Crystal	System	Functional	Remark	Result
gaseous Hf(MeCp)(NMe2)	name: (dimethylamido)(methylcyclopentadienyl)hafnium	ωB97M-V//ωB97X-D3(BJ)	a ground state's spin is unsure; spin-contaminated	triplet energy relative to the singlet (without ZPE) 0.31 eV
gaseous AlMe2(AsH3)⁻	singlet, anion of: (arsine)dimethylaluminium	r2SCAN-D4//ωB97X-D3(BJ)	-	triplet energy relative to the singlet (without ZPE) 0.21 eV
gaseous MoBr5⁺	singlet, cation of: molybdenum pentabromide	ωB97M-V//ωB97X-D3(BJ)	a ground state's spin is unsure	triplet energy relative to the singlet (without ZPE) 0.06 eV
gaseous Ru(CO)2(N2)	name: dicarbonyl(dinitrogen)ruthenium	PBE0-D3(BJ)//ωB97X-D3(BJ)	-	triplet energy relative to the singlet (without ZPE) 0.34 eV
gaseous Pd(hfac)⁺	singlet, cation of: (hexafluoroacetylacetonato)palladium	ωB97M-V//ωB97X-D3(BJ)	-	triplet energy relative to the singlet (without ZPE) 0.17 eV
gaseous TaCl3(OtBu)⁻	singlet, anion of: (tert-butoxo)trichlorotantalum	B2GP-PLYP-D3(BJ)//ωB97X-D3(BJ)	-	triplet energy relative to the singlet (without ZPE) 0.22 eV
gaseous TaCl3(OH)⁻	singlet, anion of: trichloro(hydroxo)tantalum	PBE0-D3(BJ)//ωB97X-D3(BJ)	-	triplet energy relative to the singlet (without ZPE) 0.07 eV
gaseous LaCl2⁻	singlet, anion of: lanthanum dichloride	ωB97M-V//ωB97X-D3(BJ)	-	triplet energy relative to the singlet (without ZPE) 0.40 eV
gaseous FeI(CO)4⁺	singlet, cation of: tetracarbonyliodoiron	PBE0-D3(BJ)//ωB97X-D3(BJ)	-	triplet energy relative to the singlet (without ZPE) 0.33 eV; electronic energy of the quintet relative to the singlet 0.49 eV
gaseous La(OMe)	name: methoxolanthanum	B2GP-PLYP-D3(BJ)//ωB97X-D3(BJ)	-	triplet energy relative to the singlet (without ZPE) 0.36 eV
gaseous Ta(NEtMe)3	name: tris(ethylmethylamido)tantalum	B2GP-PLYP-D3(BJ)//ωB97X-D3(BJ)	-	triplet energy relative to the singlet (without ZPE) 0.30 eV